Compound	Theory	Remark	Result
1L-WSeTe/1L-phosphorene	r2SCAN+rVV10 with HSE06 band edges	-	conduction band offset ΔE_c (positive if lower in phosphorene) 0.582 eV
crystalline Zr3HfC4 electrode on a-ZrO2, with 2 O/nm² at the interface	r2SCAN meta-GGA	a learned potential made the glass; this method failed its lab check	effective gate work function φ_m,eff 3.684 eV
CuGaTe2(103) (I-42d)/CuInSe2(103) (I-42d) heterointerface, fit 2	r2SCAN+rVV10	not checked against measurements	valence band offset ΔE_v (positive if lower in CuInSe2) 0.32 eV; conduction band offset ΔE_c (positive if lower in CuInSe2) 0.92 eV
a-Si0.6Hf0.4O1.45N0.36/ML WS2 gate stack	r2SCAN meta-GGA	a learned potential made the glass; this method failed its lab check	insulator density 4.781 g/cm3; electronic dielectric constant of the gate insulator 3.080
R-3 Y6WO12(01-12) on Pmn21 Cu2ZnSiS4(110)	r2SCAN+rVV10	-	work per unit area to separate the interface into two free surfaces 1.06 J/m^2; shortest film–substrate distance 2.00 angstrom; interfacial dipole energy -1.96 eV
InNbO4(110) (P2/c)/PbS(110) (Fm-3m) heterointerface	r2SCAN+rVV10 with HSE06 band edges	-	valence band offset ΔE_v (positive if lower in PbS) -3.26 eV
Fd-3m HfMo2(100) on Pnma Ni2Ge(100)	r2SCAN+rVV10	-	work per unit area to separate the interface into two free surfaces 4.32 J/m^2; shortest film–substrate distance 2.56 angstrom; Φ(HfMo2) − Φ(Ni2Ge) -0.99 eV
MoSi2(001) (I4/mmm)/AgTaF6(001) (P4_2/mcm) Schottky contact	r2SCAN+rVV10 with HSE06 band edges	this method failed a lab check: a barrier's change between two metals on one substrate	Schottky barrier height for electrons 1.37 eV; Schottky barrier height for holes 3.83 eV